First-principles data

Formula & Case & Method & Result \\
\hline
the second intermediate in the aqueous cleavage of the Si-O bond of SiF3-OSiH3 (a cluster model of SiO2) by H3PO4 with H3O⁺ & 3 further explicit waters, etchant at 1 mol/L, its parts already together, associative path; at this point: adduct & ωB97M-V/SMD//B3LYP-D4 & Wiberg bond index of the Si–O bond to the leaving group 0.44; IAO charge on the central Si atom 2.05 e; partial charge on the leaving oxygen from intrinsic atomic orbital analysis -0.85 e \\
first transition state in the aqueous cleavage of the Si-O bond of Si(OH)3-OAl(OH)3⁻ (a cluster model of a silicate of Al) by acid hydrolysis with H3O⁺ & 3 further explicit waters, etchant at 1 mol/L, associative path; at this point: Si-O forms and H transfer & ωB97M-V/SMD//B3LYP-D4 & Wiberg bond index of the Si–O bond to the leaving group 0.54; IAO charge on the central Si atom 1.91 e; partial charge on the leaving oxygen from intrinsic atomic orbital analysis -0.89 e; Wiberg index of the developing Si···O bond 0.20 \\